Ni3Pt4Ru [I4/mmm] by WC → density of states N(E) averaged over approximately E_F ± 0.2 eV 1.645 states/eV per atom, degree of spin polarisation around E_F -34.29 %, largest single-site spin moment (m_max) 0.594 Bohr magnetons
HfTiAsP [P63mc] by HSEsol → density of states N(E) averaged over approximately E_F ± 0.2 eV 0.201 states/eV per atom
AlGa4N3As2 [Cm], lattice fixed to that of In4AlN3As2 by hybrid DFT (HSE06) (remark: doubtful: a control may not isolate what it is meant to, or may not be quite as described) → density of states N(E) averaged over approximately E_F ± 0.2 eV 0.056 states/eV per atom
Zr2Si3Ge [Amm2], lattice fixed to that of W2Si3Ge by AM05 → density of states N(E) averaged over approximately E_F ± 0.2 eV 0.522 states/eV per atom
TiZrSe3Te [Cm], P = 1.5 GPa by DFT (LDA) → density of states N(E) averaged over approximately E_F ± 0.2 eV 0.241 states/eV per atom
Pt3Nb [Pm-3m] by DFT (PBEsol) → density of states N(E) averaged over approximately E_F ± 0.2 eV 1.341 states/eV per atom, mean Fermi speed 2.549 10⁵ m/s, G_VRH 89.92 GPa, Hill Young's modulus E_H 243.7 GPa, single-crystal elastic constant C11 385.6 GPa, single-crystal elastic constant C12 228.6 GPa
BiAu3O6 [Cmmm] by r²SCAN+D4 → density of states N(E) averaged over approximately E_F ± 0.2 eV 0.480 states/eV per atom
In3BSb4 [Amm2] by DFT (LDA) → density of states N(E) averaged over approximately E_F ± 0.2 eV 0.103 states/eV per atom
TiCo2B4 [Immm] by MS-PBEl → density of states N(E) averaged over approximately E_F ± 0.2 eV 0.358 states/eV per atom
Sn3PdPt2LaCa2 [Amm2] by vdW-DF-cx → density of states N(E) averaged over approximately E_F ± 0.2 eV 0.505 states/eV per atom
Pd3V [Pm-3m], ε_biax = -0.5% in the (001) plane by rSCAN (remark: doubtful: the cells may be in different spin or electronic states, so their differences needn't come from the stated change) → density of states N(E) averaged over approximately E_F ± 0.2 eV 0.902 states/eV per atom, mean Fermi speed 2.818 10⁵ m/s, degree of spin polarisation around E_F 65.11 %, largest single-site spin moment (m_max) 1.683 Bohr magnetons
GaMo2C MAX phase by optB88-vdW → density of states N(E) averaged over approximately E_F ± 0.2 eV 0.584 states/eV per atom